Calculated properties

Calculations on a gain peak (mostly the symmetric C-H stretch of CH3 bonded to Si) in the infrared difference spectrum (after less before, reacting groups only, field normal to the surface, 20 cm-1 line width) of the step Si-H* + SiMe3(NMe2) → Si-SiMe3* + HNMe2 on H–Si(100)(2×1) with one Si–H bond per dimer atom (computational cell 1.2 nm² in area) with r2SCAN+rVV10 (remark: not checked against measurements; the product may have lower forms) yield an infrared intensity per cell of a single line as high as the gain peak of 5.8 km/mol. Calculations on a gain peak (mostly the symmetric C-H stretch of CH3 bonded to C) in the infrared difference spectrum (after less before, reacting groups only, field normal to the surface, 20 cm-1 line width) of the step O-H* + Hf(MeCp)2Me(OMe) → O-Hf(MeCp)Me(OMe)* + MeCpH on α-cristobalite SiO2(101) surface with 4.9 single silanol groups per nm² (computational cell 1.6 nm² in area) with r2SCAN+rVV10 (remark: not checked against measurements; the product may have lower forms) yield an infrared intensity per cell of a single line as high as the gain peak of 18 km/mol.